CsZnAs (C2/m, No. 12), P = 2 GPa | DFT-PBEsol (remark: doubtful) | average ε_∞ 8.030 | polarization-averaged long-wavelength refractive index 2.834
YNi2B2C (I4/mmm, No. 139), (100) in-plane biaxial strain of +2.4% | CHGNet 0.3.0 (machine-learned potential) | average volume per atom 11.0 A^3/atom
Y2NO (R-3m, No. 166) | hybrid DFT (HSE06) | wavenumber of the lowest-lying optical phonon at the Brillouin zone centre (negative if imaginary) 159.8 1/cm
CaScSb (P4/nmm, No. 129) | optB88-vdW | heat of formation -0.87 eV per atom
TiIrCu (I4mm), on the lattice of TiNiCu | DFT (LDA) | computed band gap 0.00 eV
Tl4IrO4 (C2/m, No. 12) | DFT-PBEsol (remark: doubtful: two programs disagree under PBEsol) | average DOS within approximately ±0.2 eV of the Fermi level 0.492 states/eV per atom
Cd2Zn2S3Te (R3m) | SCAN0 | computed minimum direct energy gap 1.352 eV
cubic perovskite BaNbO3 (Pm-3m) | hybrid DFT (HSE06) | average DOS within approximately ±0.2 eV of the Fermi level 0.175 states/eV per atom